DFT results

We ran ωB97M-V/C-PCM//B3LYP-D4 on aq. HO2⁻ oxidation of GeH2(SiH3)-SiH3 (Ge-Si bond, cluster model for SiGe) (3 further explicit waters, etchant at 1 mol/L, multistep oxidation) (remark: this method missed its lab check) and found that its G_rel of the reactant complex (RC) at 25 °C, with the infinitely separated reactants set to zero is 25.0 kJ mol⁻¹, its ΔG of TS1 for Si-O bond formation at 25 °C with respect to the separate reactants is 31.7 kJ mol⁻¹, its intermediate Gibbs free energy w.r.t. reactants at infinite separation (unbroken bond, 25 °C) is 1.2 kJ mol⁻¹, its Gibbs energy of the second transition state relative to the separated reactants (Ge-O forms, Ge-Si breaks and O-O breaks, 25 °C) is 37.3 kJ/mol and its Gibbs free energy of the product complex relative to the separated reactants at 25 °C is -419.2 kJ mol⁻¹.

We ran PBE0-D3(BJ)/SMD//B3LYP-D4 on Ge–H bond oxidation in Ge(OH)3-H by aqueous peracetic acid (PAA) (3 further explicit waters, etchant at 1 mol/L, multistep oxidation) (remark: this method missed its lab check) and found that its G_rel of the reactant complex (RC) at 25 °C, with the infinitely separated reactants set to zero is 15.9 kJ mol⁻¹, its relative Gibbs free energy of TS1 (Ge-O bond forming and 2 H transfers, 25 °C, separated reactants set to zero) is 59.6 kJ mol⁻¹, its Gibbs energy of the addition intermediate at 25 °C measured from the isolated reactants is 42.4 kJ mol⁻¹, its Gibbs energy at 25 °C of the 2nd TS (forming bond H–O, breaking bonds Ge–H and O–O) minus that of the separated reactants is 109.1 kJ mol⁻¹ and its Gibbs free energy of the product complex relative to the separated reactants at 25 °C is -364.3 kJ mol⁻¹.

When the aqueous-phase scission of the Si-O linkage by NH3 in the Si(OSiH3)2(CH3)-OSiH3 cluster representing a low-κ SiCOH dielectric (3 further explicit waters, etchant at 1 mol/L, associative path) is calculated with r2SCAN-D4/SMD//B3LYP-D4 (remark: this method missed its lab check), the G_rel of the reactant complex (RC) at 25 °C, with the infinitely separated reactants set to zero is 33.1 kJ mol⁻¹, the ΔG of TS1 for Si-N bond formation at 25 °C with respect to the separate reactants is 71.1 kJ mol⁻¹, the Gibbs energy of the addition intermediate at 25 °C measured from the isolated reactants is 66.4 kJ mol⁻¹, the ΔG_TS2 relative to the free reactants (Si-O breaking, T = 25 °C) is 129.1 kJ mol⁻¹ and the Gibbs free energy of the product complex relative to the separated reactants at 25 °C is 69.1 kJ mol⁻¹.

We ran ωB97M-V/SMD//B3LYP-D4 on the aqueous cleavage of the Ga-As bond of Ga(OH)2(H2O)-AsH2 (a cluster model of GaAs) by water (2 further explicit waters, in pure water, hydrolysis) (remark: this method missed its lab check; includes the metal's uptake of water; the metal may hold too few waters) and found that its G_rel of the reactant complex (RC) at 25 °C, with the infinitely separated reactants set to zero is 1.3 kJ mol⁻¹, its ΔG‡ of the first step (H transfer) measured from the separated reactants at 25 °C is 80.6 kJ mol⁻¹, its Gibbs free energy of the intermediate (bond intact, no new ligand other than water on the metal) relative to the separated reactants at 25 °C is 31.6 kJ mol⁻¹ and its Gibbs free energy of the product complex relative to the separated reactants at 25 °C is 10.5 kJ mol⁻¹.

When the aqueous cleavage of the Si-Cl bond of SiH(SiH3)2-Cl (a cluster model of silicon after a halogen's etch) by acid hydrolysis with H3O⁺ (3 further explicit waters, etchant at 1 mol/L, direct path with no adduct) is calculated with ωB97M-V/C-PCM//B3LYP-D4 (remark: this method missed its lab check; probably too high, as the hydronium must stay beside the bond), the G_rel of the reactant complex (RC) at 25 °C, with the infinitely separated reactants set to zero is 43.8 kJ mol⁻¹, the activation free energy with respect to the isolated reactants at 25 °C (Si–O formation with Si–Cl scission) is 110.9 kJ mol⁻¹ and the Gibbs free energy of the product complex relative to the separated reactants at 25 °C is 81.2 kJ mol⁻¹.

We ran PBE0-D3(BJ)/SMD//B3LYP-D4 on the aqueous cleavage of the Si-O bond of Si(NH2)3-OSiH3 (a cluster model of silicon oxynitride) by HF with H3O⁺ (3 further explicit waters, etchant at 1 mol/L, its parts already together, associative path) (remark: this method missed its lab check) and found that its G_rel of the reactant complex (RC) at 25 °C, with the infinitely separated reactants set to zero is -38.5 kJ mol⁻¹, its relative Gibbs free energy of TS1 (Si-F bond forming and 2 H transfers, 25 °C, separated reactants set to zero) is -20.0 kJ mol⁻¹, its ΔG of the first intermediate (adduct) vs. separated reactants at 25 °C is -64.6 kJ mol⁻¹, its relative free energy at 25 °C of the adduct formed as the second intermediate, with the sum of the isolated reactants set to zero is -111.6 kJ mol⁻¹, its Gibbs energy of the third activated complex (Si-O bond forming) minus the summed Gibbs energies of the individual reactants at 25 °C is -70.7 kJ mol⁻¹ and its ΔG(INT3, adduct) vs. separated reactants at 25 °C is -99.9 kJ mol⁻¹.

When the Si–N scission reaction between F⁻ and a water-solvated silicon nitride cluster (Si(NH2)3-N(SiH3)2) (3 further explicit waters, etchant at 1 mol/L, associative path) is calculated with LC-ωPBE-D3(BJ)/SMD//B3LYP-D4 (remark: this method missed its lab check), the G_rel of the reactant complex (RC) at 25 °C, with the infinitely separated reactants set to zero is 30.0 kJ mol⁻¹, the ΔG of TS1 for Si-F bond formation at 25 °C with respect to the separate reactants is 62.9 kJ mol⁻¹, the Gibbs energy of the addition intermediate at 25 °C measured from the isolated reactants is 56.9 kJ mol⁻¹, the ΔG_TS2 relative to the free reactants (Si-N breaking, T = 25 °C) is 98.9 kJ mol⁻¹ and the Gibbs free energy of the product complex relative to the separated reactants at 25 °C is 23.8 kJ mol⁻¹.

We ran LC-ωPBE-D3(BJ)/SMD//B3LYP-D4 on the OH⁻-induced splitting of the Si–N bond of the water-solvated silicon nitride cluster Si(NHSiH3)2F-NHSiH3 (3 further explicit waters, etchant at 1 mol/L, associative path) (remark: this method missed its lab check) and found that its G_rel of the reactant complex (RC) at 25 °C, with the infinitely separated reactants set to zero is 35.2 kJ mol⁻¹, its ΔG at 25 °C from the separated reactants to the first transition state (Si–O bond formation with hydrogen transfer) is 59.2 kJ mol⁻¹, its ΔG of the first intermediate (adduct) vs. separated reactants at 25 °C is -9.3 kJ mol⁻¹, its relative free energy at 25 °C of the adduct formed as the second intermediate, with the sum of the isolated reactants set to zero is 26.4 kJ mol⁻¹, its G(TS3, Si-N breaking + H transfer) − G(separated reactants) at 25 °C is 28.3 kJ mol⁻¹ and its Gibbs free energy of the product complex relative to the separated reactants at 25 °C is -27.8 kJ mol⁻¹.

When the reaction of the NH2O⁻ anion with Si(OH)F2–OSiH3 (model compound for SiO2) that cleaves the Si–O linkage in water (3 further explicit waters, etchant at 1 mol/L, associative path) is calculated with ωB97M-V/SMD//B3LYP-D4 (remark: this method missed its lab check), the G_rel of the reactant complex (RC) at 25 °C, with the infinitely separated reactants set to zero is -43.7 kJ mol⁻¹, the relative Gibbs free energy of TS1 (Si-O bond forming and 2 H transfers, 25 °C, separated reactants set to zero) is -0.8 kJ mol⁻¹, the ΔG of the first intermediate (adduct) vs. separated reactants at 25 °C is -67.3 kJ mol⁻¹, the Gibbs free energy change ΔG on going from the separated reactants to the second TS (Si–O bond formation) at 25 °C is -22.2 kJ mol⁻¹, the relative free energy at 25 °C of the adduct formed as the second intermediate, with the sum of the isolated reactants set to zero is -34.5 kJ mol⁻¹ and the ΔG(TS3, Si–O cleavage) vs. separated reactants at 25 °C is 6.9 kJ mol⁻¹.

When the SiH2(OH)-SiH2OH + HO2⁻ reaction in water (Si–Si bond oxidation, silicon cluster model) (3 further explicit waters, etchant at 1 mol/L, multistep oxidation) is calculated with PBE0-D3(BJ)/SMD//B3LYP-D4 (remark: this method missed its lab check), the G_rel of the reactant complex (RC) at 25 °C, with the infinitely separated reactants set to zero is -24.1 kJ mol⁻¹, the ΔG of TS1 for Si-O bond formation at 25 °C with respect to the separate reactants is 9.8 kJ mol⁻¹, the Gibbs energy of the addition intermediate at 25 °C measured from the isolated reactants is -8.5 kJ mol⁻¹, the ΔG(TS2) vs. separated reactants (Si–O formation, Si–Si and O–O scission, H transfer, 25 °C) is 10.2 kJ mol⁻¹ and the Gibbs free energy of the product complex relative to the separated reactants at 25 °C is -571.2 kJ mol⁻¹.

We ran ωB97M-V/C-PCM//B3LYP-D4 on the reaction of the OH⁻ anion with GaCl2(H2O)–NH2 (model compound for GaN) that cleaves the Ga–N linkage in water (3 further explicit waters, etchant at 1 mol/L, hydrolysis) (remark: this method missed its lab check; includes the metal's uptake of water; the metal may hold too few waters) and found that its G_rel of the reactant complex (RC) at 25 °C, with the infinitely separated reactants set to zero is -46.9 kJ mol⁻¹, its ΔG‡ (Ga–N cleavage, 25 °C, vs. separated reactants) is -20.4 kJ mol⁻¹ and its Gibbs free energy of the product complex relative to the separated reactants at 25 °C is -36.6 kJ mol⁻¹.

When the reaction of the OH⁻ anion with Ge(SiH3)2F–SiH3 (model compound for SiGe) that cleaves the Ge–Si linkage in water (3 further explicit waters, etchant at 1 mol/L, associative path) is calculated with ωB97M-V/C-PCM//B3LYP-D4 (remark: this method missed its lab check), the G_rel of the reactant complex (RC) at 25 °C, with the infinitely separated reactants set to zero is 15.0 kJ mol⁻¹, the relative Gibbs free energy of TS1 (Ge-O bond forming and 2 H transfers, 25 °C, separated reactants set to zero) is 29.1 kJ mol⁻¹, the ΔG of the first intermediate (adduct) vs. separated reactants at 25 °C is -15.9 kJ mol⁻¹, the ΔG_TS2 relative to the free reactants (Ge-Si breaking, T = 25 °C) is 102.4 kJ mol⁻¹, the Gibbs energy of the 2nd intermediate with respect to the infinitely separated reactants at 25 °C (bond ruptured, new group attached to the centre) is 73.3 kJ mol⁻¹ and the Gibbs free energy of TS3 (H transfer) relative to the separated reactants at 25 °C is 83.6 kJ mol⁻¹.

When GeH2(SiH3)–OH + H3O⁺(aq) (Ge–O acid hydrolysis, SiGe cluster model) (3 further explicit waters, etchant at 1 mol/L, associative path) is calculated with LC-ωPBE-D3(BJ)/SMD//B3LYP-D4 (remark: this method missed its lab check), the G_rel of the reactant complex (RC) at 25 °C, with the infinitely separated reactants set to zero is 22.8 kJ mol⁻¹, the ΔG at 25 °C from the separated reactants to the first transition state (Ge–O bond formation with hydrogen transfer) is 32.7 kJ mol⁻¹, the Gibbs energy of the addition intermediate at 25 °C measured from the isolated reactants is 26.0 kJ mol⁻¹ and the Gibbs free energy of the product complex relative to the separated reactants at 25 °C is 22.4 kJ mol⁻¹.

We ran ωB97M-V/SMD//B3LYP-D4 on the aqueous oxidation of the Ge-H bond of GeH(GeH3)2-H (a cluster model of germanium) by H2O2 with H3O⁺ (3 further explicit waters, etchant at 1 mol/L, its parts already together, one-step oxidation) (remark: this method missed its lab check) and found that its G_rel of the reactant complex (RC) at 25 °C, with the infinitely separated reactants set to zero is 22.2 kJ mol⁻¹, its Gibbs energy of the transition state relative to the separated reactants (Ge-O forms, H-O forms, Ge-H breaks, O-O breaks and H transfer, 25 °C) is 123.7 kJ/mol and its Gibbs free energy of the product complex relative to the separated reactants at 25 °C is -355.7 kJ mol⁻¹.

When the aqueous cleavage of the Si-Si bond of Si(OH)-Si under the dimer of a nine-atom cage cut from Si(100) and capped with H (a cluster model of silicon) by HF (3 further explicit waters, etchant at 1 mol/L, associative path) is calculated with r2SCAN-D4/SMD//B3LYP-D4 (remark: this method missed its lab check), the G_rel of the reactant complex (RC) at 25 °C, with the infinitely separated reactants set to zero is 14.5 kJ mol⁻¹, the ΔG of the first intermediate (adduct) vs. separated reactants at 25 °C is 49.0 kJ mol⁻¹, the free energy of the Si–Si cleavage transition state TS2 at 25 °C relative to the reactants at infinite separation is 74.2 kJ mol⁻¹, the Gibbs energy of the 2nd intermediate with respect to the infinitely separated reactants at 25 °C (bond ruptured, new group attached to the centre) is 62.7 kJ mol⁻¹, the ΔG‡ of TS3 (step with 2 H transfers) with respect to the separated reactants at 25 °C is 55.2 kJ mol⁻¹ and the Gibbs free energy of the product complex relative to the separated reactants at 25 °C is -74.6 kJ mol⁻¹.

When the aqueous oxidation of the Si-H bond of Si(SiH3)(PH2)(OH)-H (a cluster model of silicon with phosphorus) by H2O2 (3 further explicit waters, etchant at 1 mol/L, multistep oxidation) is calculated with LC-ωPBE-D3(BJ)/SMD//B3LYP-D4 (remark: this method missed its lab check), the G_rel of the reactant complex (RC) at 25 °C, with the infinitely separated reactants set to zero is 21.4 kJ mol⁻¹, the Gibbs energy of the addition intermediate at 25 °C measured from the isolated reactants is 80.5 kJ mol⁻¹, the second transition-state free energy at 25 °C for oxygen–hydrogen bond formation with hydrogen transfer and cleavage of the Si–H and O–O bonds, referenced to infinitely separated reactants is 136.2 kJ mol⁻¹ and the Gibbs free energy of the product complex relative to the separated reactants at 25 °C is -425.9 kJ mol⁻¹.

We ran ωB97M-V/C-PCM//B3LYP-D4 on the aqueous etch step in which F⁻ breaks the Si-O bond of Si(OH)F2-OH (3 further explicit waters, etchant at 1 mol/L, associative path) (remark: this method missed its lab check) and found that its G_rel of the reactant complex (RC) at 25 °C, with the infinitely separated reactants set to zero is -2.0 kJ mol⁻¹, its ΔG of TS1 for Si-F bond formation at 25 °C with respect to the separate reactants is 12.8 kJ mol⁻¹, its ΔG of the first intermediate (adduct) vs. separated reactants at 25 °C is -19.4 kJ mol⁻¹, its Gibbs free energy change ΔG on going from the separated reactants to the second TS (Si–O bond formation) at 25 °C is 15.9 kJ mol⁻¹, its relative free energy at 25 °C of the adduct formed as the second intermediate, with the sum of the isolated reactants set to zero is 14.7 kJ mol⁻¹ and its ΔG‡ of TS3 (step with 2 H transfers) with respect to the separated reactants at 25 °C is 45.5 kJ mol⁻¹.

When the aqueous oxidation of the Si-Ge bond of Si(GeH3)F2-GeH3 (a cluster model of SiGe) by H2O2 (3 further explicit waters, etchant at 1 mol/L, multistep oxidation) is calculated with ωB97M-V/C-PCM//B3LYP-D4 (remark: this method missed its lab check), the G_rel of the reactant complex (RC) at 25 °C, with the infinitely separated reactants set to zero is 27.2 kJ mol⁻¹, the ΔG at 25 °C from the separated reactants to the first transition state (Si–O bond formation with hydrogen transfer) is 43.1 kJ mol⁻¹, the Gibbs energy of the addition intermediate at 25 °C measured from the isolated reactants is 44.9 kJ mol⁻¹, the Gibbs energy of the second transition state relative to the separated reactants (Ge-O forms, Si-Ge breaks, O-O breaks and 2 H transfers, 25 °C) is 85.8 kJ/mol and the Gibbs free energy of the product complex relative to the separated reactants at 25 °C is -438.1 kJ mol⁻¹.

We ran DLPNO-CCSD(T)/CBS//B3LYP-D4 plus ωB97M-V/SMD solvation on the reaction [B(OH)3–F]⁻(aq) + H2O (B–F bond scission) (3 further explicit waters, in pure water, dissociative path) (remark: this method missed its lab check) and found that its G_rel of the reactant complex (RC) at 25 °C, with the infinitely separated reactants set to zero is 10.8 kJ mol⁻¹, its Gibbs energy of the first transition state relative to the separated reactants (B-F breaks, 25 °C) is 40.6 kJ/mol, its intermediate-state free energy ΔG measured from the separate reactants at 25 °C (bond ruptured, nothing bound in its place) is 9.5 kJ mol⁻¹, its Gibbs free energy change ΔG on going from the separated reactants to the second TS (B–O bond formation) at 25 °C is 47.8 kJ mol⁻¹ and its Gibbs free energy of the product complex relative to the separated reactants at 25 °C is 41.9 kJ mol⁻¹.

When acid hydrolysis of the Si–N bond in the silicon nitride cluster model Si(NHSiH3)2F-NHSiH3 by H3O⁺ in aqueous solution (3 further explicit waters, etchant at 1 mol/L, associative path) is calculated with ωB97M-V/SMD//B3LYP-D4 (remark: this method missed its lab check), the G_rel of the reactant complex (RC) at 25 °C, with the infinitely separated reactants set to zero is 35.0 kJ mol⁻¹, the ΔG of TS1 for Si-O bond formation at 25 °C with respect to the separate reactants is 46.6 kJ mol⁻¹, the ΔG of the first intermediate (adduct) vs. separated reactants at 25 °C is 23.9 kJ mol⁻¹, the relative free energy of the second transition structure (H transfer) at 25 °C, with the sum of the isolated reactants set to zero is 41.0 kJ mol⁻¹, the relative free energy at 25 °C of the adduct formed as the second intermediate, with the sum of the isolated reactants set to zero is 24.0 kJ mol⁻¹ and the Gibbs free energy of TS3 (H transfer) relative to the separated reactants at 25 °C is 38.1 kJ mol⁻¹.

When the aqueous cleavage of the Si-C bond of Si(OSiH3)3-CH3 (a cluster model of a low-k organosilicate) by HF with H3O⁺ (3 further explicit waters, etchant at 1 mol/L, its parts already together, associative path) is calculated with r2SCAN-D4/SMD//B3LYP-D4 (remark: this method missed its lab check), the G_rel of the reactant complex (RC) at 25 °C, with the infinitely separated reactants set to zero is 33.5 kJ mol⁻¹, the ΔG at 25 °C from the separated reactants to the first transition state (Si–F bond formation with hydrogen transfer) is 93.2 kJ mol⁻¹, the Gibbs energy of the addition intermediate at 25 °C measured from the isolated reactants is 79.2 kJ mol⁻¹, the ΔG_TS2 relative to the free reactants (Si-C breaking with H transfer, T = 25 °C) is 164.0 kJ mol⁻¹ and the Gibbs free energy of the product complex relative to the separated reactants at 25 °C is -71.5 kJ mol⁻¹.

We ran LC-ωPBE-D3(BJ)/SMD//B3LYP-D4 on the aqueous cleavage of the Ge-Si bond of Ge(SiH3)(OH)2-SiH3 (a cluster model of SiGe) by HF with acetic acid (3 further explicit waters, etchant at 1 mol/L, its parts already together, associative path) (remark: this method missed its lab check) and found that its G_rel of the reactant complex (RC) at 25 °C, with the infinitely separated reactants set to zero is 24.4 kJ mol⁻¹, its relative Gibbs free energy of TS1 (Ge-F bond forming and 2 H transfers, 25 °C, separated reactants set to zero) is 72.3 kJ mol⁻¹, its Gibbs energy of the addition intermediate at 25 °C measured from the isolated reactants is 48.2 kJ mol⁻¹, its Gibbs free energy of TS2 (Ge–Si bond cleavage with H transfer) relative to the separated reactants at 25 °C is 150.0 kJ mol⁻¹ and its Gibbs free energy of the product complex relative to the separated reactants at 25 °C is -13.2 kJ mol⁻¹.

When Si–Si bond rupture in aqueous medium with HF as the etching species (silicon represented by the cluster Si(OH)3–SiH3) (1 further explicit water, etchant at 1 mol/L, associative path) is calculated with LC-ωPBE-D3(BJ)/SMD//B3LYP-D4 (remark: this method missed its lab check), the G_rel of the reactant complex (RC) at 25 °C, with the infinitely separated reactants set to zero is 20.8 kJ mol⁻¹, the relative Gibbs free energy of TS1 (Si-F bond forming and 2 H transfers, 25 °C, separated reactants set to zero) is 80.5 kJ mol⁻¹, the Gibbs energy of the addition intermediate at 25 °C measured from the isolated reactants is 20.7 kJ mol⁻¹, the G_rel(TS2) for Si-Si scission and H transfer (T = 25 °C, isolated reactants = 0) is 116.0 kJ mol⁻¹ and the Gibbs free energy of the product complex relative to the separated reactants at 25 °C is -101.5 kJ mol⁻¹.

When the aqueous cleavage of the Si-N bond of SiH3-NHSiH3 (a cluster model of hydrogen-rich nitride or polysilazane) by water (helped by H3PO4) (3 further explicit waters, etchant at 1 mol/L, associative path) is calculated with ωB97M-V/C-PCM//B3LYP-D4 (remark: this method missed its lab check), the G_rel of the reactant complex (RC) at 25 °C, with the infinitely separated reactants set to zero is 40.9 kJ mol⁻¹, the ΔG of TS1 for Si-O bond formation at 25 °C with respect to the separate reactants is 56.0 kJ mol⁻¹, the Gibbs energy of the addition intermediate at 25 °C measured from the isolated reactants is 38.3 kJ mol⁻¹ and the Gibbs free energy of the product complex relative to the separated reactants at 25 °C is -13.8 kJ mol⁻¹.

When the aqueous cleavage of the Sb-O bond of Sb(OH)2-OSb(OH)2 (a cluster model of the native oxide of a III-V compound of Sb) by HF with H3O⁺ (3 further explicit waters, etchant at 1 mol/L, its parts already together, associative path) is calculated with PBE0-D3(BJ)/SMD//B3LYP-D4 (remark: this method missed its lab check), the G_rel of the reactant complex (RC) at 25 °C, with the infinitely separated reactants set to zero is 0.0 kJ mol⁻¹, the ΔG of the first intermediate (adduct) vs. separated reactants at 25 °C is -19.3 kJ mol⁻¹, the relative free energy at 25 °C of the adduct formed as the second intermediate, with the sum of the isolated reactants set to zero is -10.9 kJ mol⁻¹ and the Gibbs free energy of the product complex relative to the separated reactants at 25 °C is -17.1 kJ mol⁻¹.

When Si–O bond cleavage in the silicon oxynitride cluster model SiF3-OSi(NH2)3 by OH⁻ in aqueous solution (3 further explicit waters, etchant at 1 mol/L, associative path) is calculated with LC-ωPBE-D3(BJ)/SMD//B3LYP-D4 (remark: this method missed its lab check), the G_rel of the reactant complex (RC) at 25 °C, with the infinitely separated reactants set to zero is 39.1 kJ mol⁻¹, the ΔG of the first intermediate (adduct) vs. separated reactants at 25 °C is 17.7 kJ mol⁻¹, the relative free energy at 25 °C of the adduct formed as the second intermediate, with the sum of the isolated reactants set to zero is -66.9 kJ mol⁻¹, the ΔG(INT3, adduct) vs. separated reactants at 25 °C is -30.4 kJ mol⁻¹, the G_rel of the 4th intermediate (adduct, 25 °C, separated reactants as reference) is -44.9 kJ mol⁻¹ and the ΔG(TS5, Si-O breaking) at 25 °C relative to separated reactants is -10.9 kJ mol⁻¹.

When the aqueous cleavage of the Sc-O bond of Sc(OH)F(H2O)-OSc(OH)2(H2O) (a cluster model of Sc2O3) by F⁻ (3 further explicit waters, etchant at 1 mol/L, a path on which the metal first binds the new group) is calculated with r2SCAN-D4/SMD//B3LYP-D4 (remark: this method missed its lab check; includes the metal's uptake of water; the metal may hold too few waters; forms with a further bridge, which can be much lower, were left out), the G_rel of the reactant complex (RC) at 25 °C, with the infinitely separated reactants set to zero is -63.9 kJ mol⁻¹, the ΔG of TS1 for Sc-F bond formation at 25 °C with respect to the separate reactants is -31.3 kJ mol⁻¹, the free energy at 25 °C of the intermediate with the bond unbroken and a new non-aqua ligand on the metal centre, relative to the isolated reactants is -90.5 kJ mol⁻¹, the ΔG_TS2 relative to the free reactants (Sc-O breaking, T = 25 °C) is -46.5 kJ mol⁻¹ and the Gibbs free energy of the product complex relative to the separated reactants at 25 °C is -65.7 kJ mol⁻¹.

When the reaction of the HF2⁻ anion with Si(OH)3–OSi(OH)3 (model compound for SiO2) that cleaves the Si–O linkage in water (4 further explicit waters, etchant at 1 mol/L, associative path) is calculated with ωB97M-V/SMD//B3LYP-D4 (remark: this method missed its lab check), the G_rel of the reactant complex (RC) at 25 °C, with the infinitely separated reactants set to zero is -8.8 kJ mol⁻¹, the ΔG of TS1 for Si-F bond formation at 25 °C with respect to the separate reactants is 34.0 kJ mol⁻¹, the Gibbs energy of the addition intermediate at 25 °C measured from the isolated reactants is 12.0 kJ mol⁻¹, the Gibbs free energy of TS2 (Si–O bond cleavage with H transfer) relative to the separated reactants at 25 °C is 26.7 kJ mol⁻¹ and the Gibbs free energy of the product complex relative to the separated reactants at 25 °C is -8.0 kJ mol⁻¹.

When the HF2⁻-induced splitting of the Si–N bond of the water-solvated silicon nitride cluster Si(OH)3-N(SiH3)2 (3 further explicit waters, etchant at 1 mol/L, associative path) is calculated with ωB97M-V/SMD//B3LYP-D4 (remark: this method missed its lab check), the G_rel of the reactant complex (RC) at 25 °C, with the infinitely separated reactants set to zero is 9.3 kJ mol⁻¹, the ΔG of TS1 for Si-F bond formation at 25 °C with respect to the separate reactants is 49.0 kJ mol⁻¹, the ΔG of the first intermediate (adduct) vs. separated reactants at 25 °C is 26.2 kJ mol⁻¹, the relative free energy of the second transition structure (H transfer) at 25 °C, with the sum of the isolated reactants set to zero is 66.1 kJ mol⁻¹, the relative free energy at 25 °C of the adduct formed as the second intermediate, with the sum of the isolated reactants set to zero is 18.4 kJ mol⁻¹ and the ΔG(TS3, Si–N cleavage) vs. separated reactants at 25 °C is 20.0 kJ mol⁻¹.

When the combined attack of HF and H3O⁺ in water that cleaves the Nb–N bond of the oxidized niobium nitride surface model NbO(OH)2-NHNbO(OH)2 (3 further explicit waters, etchant at 1 mol/L, its parts already together, a path on which the metal first binds the new group) is calculated with LC-ωPBE-D3(BJ)/SMD//B3LYP-D4 (remark: this method missed its lab check; includes the metal's uptake of water; the metal may hold too few waters; forms with a further bridge, which can be much lower, were left out), the G_rel of the reactant complex (RC) at 25 °C, with the infinitely separated reactants set to zero is -75.6 kJ mol⁻¹, the ΔG at 25 °C from the separated reactants to the first transition state (Nb–F bond formation with hydrogen transfer) is -64.9 kJ mol⁻¹, the free energy at 25 °C of the intermediate with the bond unbroken and a new non-aqua ligand on the metal centre, relative to the isolated reactants is -124.2 kJ mol⁻¹, the ΔG_TS2 relative to the free reactants (Nb-N breaking, T = 25 °C) is -79.4 kJ mol⁻¹ and the Gibbs free energy of the product complex relative to the separated reactants at 25 °C is -182.0 kJ mol⁻¹.

We ran r2SCAN-D4/SMD//B3LYP-D4 on the aqueous cleavage of the Si-C bond of Si(CH3)2(OH)-CH3 (a cluster model of a low-k organosilicate) by F⁻ (3 further explicit waters, etchant at 1 mol/L, direct path with no adduct) (remark: this method missed its lab check) and found that its G_rel of the reactant complex (RC) at 25 °C, with the infinitely separated reactants set to zero is 21.2 kJ mol⁻¹, its Gibbs energy of the transition state relative to the separated reactants (Si-F forms, Si-C breaks and H transfer, 25 °C) is 162.7 kJ/mol and its Gibbs free energy of the product complex relative to the separated reactants at 25 °C is -66.2 kJ mol⁻¹.

When the reaction of the OH⁻ anion with Si(GeH3)F2–GeH3 (model compound for SiGe) that cleaves the Si–Ge linkage in water (3 further explicit waters, etchant at 1 mol/L, associative path) is calculated with r2SCAN-D4/SMD//B3LYP-D4 (remark: this method missed its lab check), the G_rel of the reactant complex (RC) at 25 °C, with the infinitely separated reactants set to zero is 37.9 kJ mol⁻¹, the ΔG of the first intermediate (adduct) vs. separated reactants at 25 °C is -49.8 kJ mol⁻¹, the ΔG_TS2 relative to the free reactants (Si-Ge breaking, T = 25 °C) is -27.2 kJ mol⁻¹, the Gibbs energy of the 2nd intermediate with respect to the infinitely separated reactants at 25 °C (bond ruptured, new group attached to the centre) is -42.0 kJ mol⁻¹, the Gibbs free energy of TS3 (H transfer) relative to the separated reactants at 25 °C is -47.8 kJ mol⁻¹ and the Gibbs free energy of the product complex relative to the separated reactants at 25 °C is -142.8 kJ mol⁻¹.